Simulation summary

We ran r²SCAN+rVV10 on MoSSe$_{3}$W in Pmn2$_{1}$, #31 and found that its lowest zone-centre optic mode frequency (negative when imaginary) is 23.56 cm⁻¹.

We ran rVV10 on I$_{2}$Se$_{2}$Sn$_{3}$ in C2/m, #12 (keeping the Sn$_{3}$S$_{2}$I$_{2}$ lattice) and found that its lowest zone-centre optic mode frequency (negative when imaginary) is 42.99 cm⁻¹.

When BiSbSe$_{2}$Te in P2$_{1}$/m, #11 (at 2 GPa) is calculated with rVV10, the lowest zone-centre optic mode frequency (negative when imaginary) is 38.56 cm⁻¹.

We ran PET-MAD-S 1.6 (machine-learned potential) on platinous sulfide in P4$_{2}$/m, #84 (-4.5% uniaxial deformation along [110], cell otherwise fixed) and found that its lowest zone-centre optic mode frequency (negative when imaginary) is 86.39 cm⁻¹.

When AsIn$_{4}$NP$_{2}$ in R3m, #160 (at 6 GPa) is calculated with DFT (PBEsol), the lowest zone-centre optic mode frequency (negative when imaginary) is 27.40 cm⁻¹.

When Br$_{4}$KPdRb in Pmmm, #47 (shear strain of +2.25% between the [001] and [100] directions) is calculated with r2SCAN meta-GGA, the lowest zone-centre optic mode frequency (negative when imaginary) is 49.27 cm⁻¹, the ε$_{∞}$ (isotropic average) is 2.895 and the orientationally averaged refractive index in the long-wavelength limit is 1.702.

We ran r2SCAN meta-GGA on B$_{3}$V$_{2}$ in Cmcm, #63 (biaxially strained by -1% in the (001) plane) and found that its lowest zone-centre optic mode frequency (negative when imaginary) is 199.2 cm⁻¹.

We ran HSE06 hybrid DFT on VRh in Cmmm (+3% biaxial strain in the (100) plane) and found that its lowest zone-centre optic mode frequency (negative when imaginary) is 138.5 cm⁻¹.

When ZrVN2 in Pmma is calculated with DFT (PBEsol), the lowest zone-centre optic mode frequency (negative when imaginary) is 139.5 cm⁻¹.

When RuCuZnSn in F-43m is calculated with HSEsol (remark: doubtful: differences from other cells or methods may come from unequal k-meshes, smearings or other settings), the lowest zone-centre optic mode frequency (negative when imaginary) is 123.3 cm⁻¹.

We ran PET-OMat-S (machine-learned potential) on N$_{6}$NbTiZr$_{4}$ in P4mm, #99 and found that its lowest zone-centre optic mode frequency (negative when imaginary) is 83.90 cm⁻¹.

When strontium hafnium oxide in Cmcm, #63 (biaxially strained by +1% in the (001) plane) is calculated with r2SCAN meta-GGA, the lowest zone-centre optic mode frequency (negative when imaginary) is -74.29 cm⁻¹, the ε$_{∞}$ (isotropic average) is 4.079 and the orientationally averaged refractive index in the long-wavelength limit is 2.020.